First-principles data

PBEsol gives Sc_Cu at the 1/2⟨110⟩ edge dislocation in Cu in Fm-3m (Burgers vector b = 1/2⟨110⟩, ξ = ⟨112⟩, glide on (111), linear defect density of 1 per 8.7 Å) a distance between Sc and its closest neighboring atom at the core of 2.56 Å, a Loewdin partial charge of the scandium atom at the dislocation core of -0.09 e, a core-centre distance of the minimum-energy site of 4.3 Å and a percentage excess in Voronoi volume at its preferred site in the pristine core of 5.9 %. r2SCAN gives scandium interstitial in amorphous Si3N4 (q = +3, average of the lowest-energy sites of the cells) (remark: this method missed its lab check; a learned potential made the glass; the guest binds to a flaw of the glass in some cells) a shortest Sc–X distance (X = any atom) of 2.01 Å.